DFT results

Zn3Y (Pnma), (001) facet, film thickness 9.9 Å
functional: BEEF-vdW
workfunction: 3.47 eV

InBP2 (R3m)
functional: GGA-PBEsol
remark: without LO-TO splitting
maximum zone-center phonon frequency (no LO-TO splitting): 722 cm-1

Zr2ZnAl (Amm2)
functional: LDA
calculated energy band gap: 0.00 eV

RbCl2 (I4/mmm), F_Cl center (6-fold site), 1 out of 20
functional: SevenNet-l3i5 (machine-learned potential)
energy of substitution: -1.32 eV

Hf3Co2Si4 (C2/m)
functional: GGA-PBEsol
V/N: 14.7 Å³/atom

Ti2Zr2N3 (C2/m)
functional: PET-OMAD-S (machine-learned potential)
ΔHf: -1.81 eV/atom

L12 Ru3Nb (Pm-3m), Hf_Nb center, 1 out of 8
functional: r²SCAN
unit-cell edge length a: 3.878 Å
average nearest-neighbor distance at the 12-coordinate dopant site: 2.781 Å
lattice volume change on a per-atom basis: 0.542 %

SnCa2Ba (Cmcm)
functional: rev-vdW-DF2
density of states N(E) averaged over approximately EF ± 0.2 eV: 0.561 states/eV per atom

Sr3Ag2In9 (C2/m), neutral H interstitial, 28-atom cell
functional: r²SCAN
largest host-atom relaxation distance: 0.288 Å

Nb4VO12 (P1), neutral F_i center, 34-site supercell
functional: r²SCAN
total magnetic moment per cell: 1 μB
largest atomic spin magnetic moment: 0.798 μB

strontium orthogermanate (Sr2GeO4) (Fddd), Ga_Ge center, 1 out of 4
functional: GGA-PBEsol
total magnetic moment per cell: 1 μB
largest atomic spin magnetic moment: 0.149 μB

BiCoLa3 (I4/mcm)
functional: HSE
density of states N(E) averaged over approximately EF ± 0.4 eV: 0.496 states/eV per atom

NiAu6Cu5 (Immm)
functional: r²SCAN
V/N: 14.4 Å³/atom

Sc5Si3 (P6_3/mcm), Sb_Sc center (15-fold site), 1 out of 20
functional: HSE03
density of states N(E) averaged over approximately EF ± 0.4 eV: 0.497 states/eV per atom

Au12Cu3Zn (P4/mmm)
functional: HSE
ΔHf: -0.08 eV/atom

ordered Sn0.375Si0.125Ge0.5 (Pmm2)
functional: LDA
density of states N(E) averaged over approximately EF ± 0.4 eV: 0.096 states/eV per atom

AuCu2In4 (C2/m)
functional: PET-MAD-S 1.6 (machine-learned potential)
isotropic shear modulus μ (Hill approximation): 21.91 GPa
aggregate Young's modulus Y (VRH): 59.72 GPa
Poisson's ratio (Hill): 0.363
polycrystalline P-wave velocity: 3.362 km s⁻¹
shear sound speed (polycrystalline): 1.561 km s⁻¹
ΘD (elastic): 190.7 K

MnSr2O3Cl (P4/nmm), (100) facet, film thickness 7.7 Å
functional: LDA
electron affinity χ: 3.29 eV

MoCs2OBr5 (I4mm)
functional: HISS
largest atomic spin magnetic moment: 0.506 μB

Ag3SbF12 (P-1), neutral F_i center, 32-site supercell
functional: r2SCANh
total magnetic moment per cell: 1 μB
largest atomic spin magnetic moment: 0.769 μB

SnSrK2Cl6 (R3), Ba_K center (site 2 of 2), 1 out of 6
functional: AM05
remark: doubtful: it includes the strain energy of another functional's geometry
energy of substitution: -0.40 eV

Al3PAsSb (C2221), Sn substituting for Al (next to 2 P and 2 Sb), 1 in 12
functional: GGA-PBEsol
energy of substitution: 1.34 eV

RhCoV3Nb3 (R3)
functional: HSE
calculated energy band gap: 0.00 eV

Ru2BaAs2, slab model of the (101) surface, film thickness ~8 Å, plane indexed on the ordered lattice, Sb replacing the outermost As atoms
functional: r²SCAN
density of states N(E) averaged over approximately EF ± 0.2 eV: 0.861 states/eV per atom

AlPtMnTi (F-43m), Sc_Ti center, 1 out of 8
functional: DD-r2SCANH
calculated largest spacing between adjacent energy levels near the Fermi level: 0.585 eV
calculated highest occupied to lowest unoccupied eigenvalue gap: 0.000 eV

HgN2 (C2/m), (010) facet, film thickness 8.7 Å
functional: GGA-PBEsol
IP: 4.95 eV

MgCd3S3Se (P3m1), (11-20) surface, 4.1 Å film
functional: r²SCAN
electron affinity χ: 3.50 eV

Zn3MgSe3Te (P3m1)
functional: PET-OMAD-S (machine-learned potential)
remark: without LO-TO splitting
maximum zone-center phonon frequency (no LO-TO splitting): 300 cm-1

Cu2Ca3O5 (Immm), neutral O_i center, 50-site supercell
functional: GGA-PBEsol
density of states N(E) averaged over approximately EF ± 0.4 eV: 0.207 states/eV per atom

Ga2Fe3, slab model of the (10-11) surface, slab thickness of about 8 Å
functional: HSE
remark: doubtful
workfunction: 4.16 eV

AlAu5Mg (P4/mmm), neutral Au_Mg center, 28-site supercell
functional: rev-vdW-DF2
density of states N(E) averaged over approximately EF ± 0.4 eV: 0.307 states/eV per atom

Pt2Cu3 (C2/m), neutral Cu vacancy (site 2 of 2), 30-atom cell, Cu-rich
functional: r²SCAN
defect formation enthalpy ΔHf: 1.32 eV